Computed values

| crystal | system | functional | remark | result |
|---|---|---|---|---|
| (101) face of alpha-cristobalite SiO2 carrying 4.9 hydroxyls per square nanometre as single silanols | surface O atom (bonded to H and Si, and to Sc of the adsorbate; level with the adsorbate-free surface's top heavy atom) beside the adsorbed product of the step O-Sc(C5H5)2* + O3 → O-Sc(C5H5)(C5H5O3)* (earlier: ScCp3 binds at O-H and loses Cp as CpH), coverage 0.61 per nm² | HSE06 ΔSCF on r²SCAN+rVV10 geometries | its lab check passed, but had no case like this; the product may have lower forms | O 1s binding energy (referenced to the vacuum level of the adsorbate-free surface, calibrated to one measured line) 539.65 eV; O 1s chemical shift referenced to the substrate's own O 1s line 1.70 eV |
| hydroxylated α-Al2O3(0001) termination with 15.3 μ-OH/nm² | surface O atom (bonded to 2 Al, and to Hf of the adsorbate; level with the adsorbate-free surface's top heavy atom; O-Al 1.83 to 1.91 Å, O-adsorbate Hf 1.92 Å) beside the adsorbed product of the step O-H* + O-HfCl3* → (O)2HfCl2* + HCl (earlier: HfCl4 binds at O-H and loses Cl as HCl), coverage 0.73 per nm² | PBEsol ΔSCF on r²SCAN+rVV10 geometries | its lab check passed, but had no case like this; the product may have lower forms | O 1s binding energy (referenced to the vacuum level of the adsorbate-free surface, calibrated to one measured line) 534.37 eV; O 1s chemical shift referenced to the substrate's own O 1s line 0.03 eV |
| fluorinated ZnO(10-10) surface of wurtzite, 11.9 F per nm² | surface O atom (bonded to 3 Zn; 2.7 Å below the adsorbate-free surface's top heavy atom) beside intact adsorbed hexafluoroacetylacetone (enol), coverage 0.75 per nm² | HSE06 ΔSCF on r²SCAN+rVV10 geometries | its lab check passed, but had no case like this; the surface is metastable, as it has a lower form; at best metastable, as a reacted form is lower; a bond of the surface opens | O 1s binding energy (referenced to the vacuum level of the adsorbate-free surface, calibrated to one measured line) 536.58 eV; O 1s chemical shift referenced to the substrate's own O 1s line -0.66 eV |
| hydroxylated (-111) surface of monoclinic HfO2 with 2.3 terminal and 2.3 bridging OH groups per nm² | surface O atom (bonded to H and Hf, and to Ru of the adsorbate; 0.1 Å above the adsorbate-free surface's top heavy atom) beside the adsorbed product of the step Ru(dmbd)(CO)3 → Ru(dmbd)(CO)2* + CO (dmbd = 2,3-dimethylbutadiene), coverage 0.76 per nm² | r²SCAN ΔSCF on r²SCAN+rVV10 geometries | its lab check passed, but had no case like this; the product may have lower forms | O 1s binding energy (referenced to the vacuum level of the adsorbate-free surface, calibrated to one measured line) 536.33 eV; O 1s chemical shift referenced to the substrate's own O 1s line 1.13 eV; O 1s initial-state shift vs. the substrate line 0.46 eV; final-state contribution to the O 1s core-level shift relative to the substrate peak 0.67 eV |
| OH-terminated m-ZrO2(-111) (4.5 bridging OH nm⁻²) | surface O atom (bonded to H and Zr, and to In of the adsorbate; 0.4 Å above the adsorbate-free surface's top heavy atom) beside intact adsorbed InMe3, coverage 0.75 per nm² | PBEsol ΔSCF on r²SCAN+rVV10 geometries | its lab check passed, but had no case like this; a bond of the surface opens | O 1s binding energy (referenced to the vacuum level of the adsorbate-free surface, calibrated to one measured line) 536.11 eV; O 1s chemical shift referenced to the substrate's own O 1s line 1.28 eV |
| anatase TiO2(001) hydroxylated to 4.7 terminal OH groups/nm² | surface O atom (bonded to Ti, and to Ga of the adsorbate; accepting an H bond from O; 0.1 Å below the adsorbate-free surface's top heavy atom) beside the adsorbed product of the step O-H* + GaMe3 → O-GaMe2* + CH4, coverage 0.78 per nm² | HSE06 ΔSCF on r²SCAN+rVV10 geometries | its lab check passed, but had no case like this; the real surface's full reconstruction is left out; the product may have lower forms | O 1s binding energy (referenced to the vacuum level of the adsorbate-free surface, calibrated to one measured line) 535.51 eV; O 1s chemical shift referenced to the substrate's own O 1s line -0.25 eV |